{"formula": "KH4WNS4", "sg": "No. 82", "xc": "rVV10", "remark": "without LO-TO splitting", "highest zone-center phonon frequency [cm⁻¹]": 3097}
{"formula": "InAl4SbAs4", "sg": "No. 44", "case": "P = 6 GPa", "xc": "r²SCAN+D4", "remark": "doubtful", "mean electronic relative permittivity": 9.019, "long-wavelength refractive index (mean over directions)": 3.003}
{"formula": "Ge4SSeTe2", "sg": "No. 160", "case": "P = 1.5 GPa", "xc": "HISS", "calculated smallest direct gap [eV]": 0.981}
{"formula": "Hf2Nb2Ga", "sg": "No. 139", "xc": "r²SCAN", "formation energy [eV per atom]": -0.24}
{"formula": "VAgZn2", "sg": "P4/mmm", "case": "on the lattice of VAgAl2", "xc": "HISS+SOC", "density of states within about 0.2 eV of the Fermi level [states/eV per atom]": 0.271, "mean Fermi velocity [10⁵ m/s]": 6.095}
{"formula": "Be2Hg2Zn3Te7", "sg": "No. 160", "xc": "GGA-PBEsol", "formation energy [eV per atom]": -0.26}
{"formula": "EuAgSeF", "sg": "No. 129", "case": "+3% uniaxial deformation along [110], cell otherwise fixed", "xc": "GGA-PBEsol", "mean distance to the nearest neighbour [Å]": 2.633, "shortest distance from Se to its first shell of neighbours [Å]": 2.768, "longest distance from Se to its first shell of neighbours [Å]": 2.768}
{"formula": "Cu2CdGeS2Te2", "sg": "No. 42", "xc": "r²SCAN", "volume [Å³ per atom]": 24.0}
{"formula": "HfPd", "sg": "No. 11", "xc": "MACE-MPA-0 (machine-learned potential)", "volume [Å³ per atom]": 18.7}
{"formula": "SnGe2Pb5", "sg": "R3m", "xc": "r²SCAN", "density [g/cm³]": 7.483, "mean distance to the nearest neighbour [Å]": 2.775, "lattice constant a [Å]": 4.650, "lattice constant c [Å]": 46.21, "mean distance from the Pb site to its 4 nearest neighbours [Å]": 2.913}
{"formula": "V2Pb", "sg": "No. 139", "xc": "HSE06", "elastic constant C13 [GPa]": 100.5, "elastic constant C33 [GPa]": 207.6, "elastic constant C44 [GPa]": 77.70, "Poisson's ratio (Hill average)": 0.327, "longitudinal speed of sound in a polycrystal [km/s]": 4.663, "transverse speed of sound in a polycrystal [km/s]": 2.364}
{"formula": "TiPtGe", "sg": "No. 187", "xc": "PBEsol+DMFT", "largest lasting moment of a d shell in the paramagnet [μB]": 0.167, "largest instantaneous moment of a d shell [μB]": 1.632, "mass enhancement of the quasiparticles": 1.161}
{"formula": "LaInSe2", "sg": "No. 160", "xc": "GGA-PBEsol", "volume [Å³ per atom]": 30.5}
{"formula": "GeSi7", "sg": "No. 8", "xc": "PBEsol+SOC", "lowest optical phonon at the zone centre (negative if imaginary) [cm⁻¹]": 89.97}
{"formula": "SiO2", "sg": "C2221", "case": "at 4 GPa", "xc": "HSE06+BSE", "binding energy of the lowest direct exciton [eV]": 1.171, "refractive index at 589 nm with excitons": 1.610, "experiment": "SiO2 (quartz, P3121) at ambient pressure: refractive index 1.54 (rounded); SiO2 (α-quartz, P3121) at ambient pressure: exciton binding energy 0.6 eV (single crystal, approximate, absorption edge minus first exciton peak)"}
{"formula": "NbPdGe", "sg": "No. 187", "xc": "GGA-PBEsol", "resistivity times mean free path, ρλ (along c) [10⁻¹⁶ Ω m²]": 9.475}
{"formula": "SrCaNCl", "sg": "No. 166", "xc": "PET-MAD-S 1.6 (machine-learned potential)", "formation energy [eV per atom]": -1.75}
{"formula": "NaAg2ScCl6", "sg": "No. 148", "xc": "HSE06", "volume [Å³ per atom]": 24.6}
{"formula": "NiZrO3", "sg": "No. 148", "xc": "PET-OMat-S (machine-learned potential)", "bulk modulus [GPa]": 155}
{"formula": "SbInF6", "sg": "R-3", "case": "on the lattice of SbRhF6", "xc": "GW (G0W0@r²SCAN)", "calculated band gap [eV]": 5.53}
{"formula": "alpha-gallium oxide", "case": "under biaxial strain of +2% in the (10-10) plane", "xc": "HSEsol", "calculated band gap [eV]": 4.12, "experiment": "unstrained Ga2O3 (α, corundum, R-3c): band gap 5.1 eV"}
{"formula": "Sr2ZnGa3", "sg": "Cm", "xc": "HSE06", "remark": "doubtful: it includes the strain energy of another functional's geometry", "formation energy [eV per atom]": -0.44}
{"formula": "β-germanium nitride", "sg": "No. 176", "case": "P = 10 GPa", "xc": "HSE06", "calculated band gap [eV]": 4.35}
{"formula": "PtAu3", "sg": "No. 12", "case": "under biaxial strain of +2.4% in the (001) plane", "xc": "optB88-vdW", "remark": "without LO-TO splitting", "highest zone-center phonon frequency [cm⁻¹]": 163}
{"formula": "TaRu2Sb", "sg": "P4/mmm", "xc": "MS2", "formation energy [eV per atom]": -0.12}
{"formula": "Ta3ZrN4", "sg": "No. 187", "xc": "r²SCAN", "volume [Å³ per atom]": 11.1}
{"formula": "Sc4As3Sb", "sg": "No. 65", "xc": "HSE06", "calculated band gap [eV]": 0.00}
{"formula": "Hf2MoN3", "sg": "Immm", "xc": "r²SCAN", "volume [Å³ per atom]": 11.2}
{"formula": "3R-niobium diselenide", "case": "under biaxial strain of +1% in the (0001) plane", "xc": "HSE06+D3(BJ)", "lowest optical phonon at the zone centre (negative if imaginary) [cm⁻¹]": 144.3}
{"formula": "CrMoNi8", "sg": "P4/m", "xc": "HSE06", "volume [Å³ per atom]": 10.8}
{"formula": "CdZn4SeTe4", "sg": "No. 160", "case": "under biaxial strain of +1.2% in the (10-10) plane", "xc": "HSE06", "lowest optical phonon at the zone centre (negative if imaginary) [cm⁻¹]": 27.91}
{"formula": "BaN3Cl", "sg": "P21/m", "xc": "N12", "formation energy [eV per atom]": -0.86}